Calculated properties

alpha-lead(II) oxide, Ag$_{Pb}$ defect, x_Ag = 12.5% by PBEsol+SOC => total spin magnetic moment of the cell 0.993 μ_B, maximum atom-resolved spin moment 0.368 μ_B, magnitude of the largest atomic orbital magnetic moment 0.107 μ_B
6H-SiC (space group P63mc), Au substituting for Si (site 3 of 3), 1 in 24 by DFT-r2SCAN => total spin magnetic moment of the cell 1 μ_B, maximum atom-resolved spin moment 0.185 μ_B
magnesium orthovanadate (space group Cmce, #64), Fe$_{Mg}$ defect (site 2 of 2), 1/6 substitution by DFT-PBEsol => total spin magnetic moment of the cell 4 μ_B, maximum atom-resolved spin moment 3.343 μ_B
Mg$_3$Nb$_6$O$_{11}$ (space group P$\bar{3}$m1, #164), Se$_{Mg}$ defect (6-fold site), 1/6 substitution by vdW-DF2 (remark: doubtful: the cell isn't fully relaxed) => total spin magnetic moment of the cell 1.995 μ_B, maximum atom-resolved spin moment 0.136 μ_B
InGa$_3$TeSe$_3$ (space group P3m1, #156), Cl$_{Se}$ defect (site 2 of 3), 1/12 substitution by rVV10 (remark: doubtful) => total spin magnetic moment of the cell 0.106 μ_B, maximum atom-resolved spin moment 0.010 μ_B
stannite Cu$_2$HgGeS$_4$ (space group I$\bar{4}$2m, #121), Ni$_{Hg}$ defect, 1/4 substitution by DFT-r2SCAN (remark: doubtful: the moment doesn't fit the electron count, so bands are partly filled on this k-mesh) => total spin magnetic moment of the cell 1.538 μ_B, maximum atom-resolved spin moment 1.069 μ_B
SrSnGeO$_5$ (space group C2/c, #15), Bi$_{Ge}$ defect, 1/4 substitution by DFT-PBEsol => total spin magnetic moment of the cell 0.926 μ_B, maximum atom-resolved spin moment 0.189 μ_B
SrYCr$_2$O$_8$ (space group I$\bar{4}$m2, #119), Vac$_{O}$ (q = 0) defect (site 1 of 2), 36-site supercell by HSE12s => total spin magnetic moment of the cell 5 μ_B, maximum atom-resolved spin moment 1.674 μ_B
Sc12FeAl3 (space group P4/mmm), neutral Fe-on-Sc antisite (site 2 of 5), 32-atom cell by optB88-vdW (remark: doubtful) => total spin magnetic moment of the cell 4.22 μ_B
strontium metasilicate (space group Pm$\bar{3}$m, #221), Rh$_{Si}$ defect, 1/8 substitution by DFT (LDA) => total spin magnetic moment of the cell 1 μ_B, maximum atom-resolved spin moment 0.368 μ_B
lithium arsenide (space group P6$_3$/mmc, #194), Vac$_{As}$ (q = 0) defect, 24-site supercell by DFT-PBEsol (remark: doubtful: the moment doesn't fit the electron count, so bands are partly filled on this k-mesh) => total spin magnetic moment of the cell 0.800 μ_B, maximum atom-resolved spin moment 0.013 μ_B
Ta$_6$CoC$_3$S$_6$ (space group C2/m, #12), Vac$_{C}$ (q = 0) defect (site 1 of 2), 32-site supercell by HSE12 => total spin magnetic moment of the cell 3.821 μ_B, maximum atom-resolved spin moment 2.494 μ_B
chalcopyrite ZnSnAs2, Re substituting for Sn, 1 in 8 by SCAN+rVV10 => total spin magnetic moment of the cell 0.998 μ_B, maximum atom-resolved spin moment 0.709 μ_B
Ba$_3$FeTa$_2$O$_9$ (space group P$\bar{3}$m1, #164), Fe$_{Ta}$ (q = 0) defect, 30-site supercell by HISS => total spin magnetic moment of the cell 15 μ_B, maximum atom-resolved spin moment 4.254 μ_B
YHBrI (space group P-6m2), neutral Br vacancy, 32-atom cell by vdW-DF2 => total spin magnetic moment of the cell 1 μ_B, maximum atom-resolved spin moment 0.148 μ_B
nickel orthosilicate spinel, P$_{Si}$ defect, 1/8 substitution by DFT-r2SCAN => total spin magnetic moment of the cell 31 μ_B, maximum atom-resolved spin moment 1.677 μ_B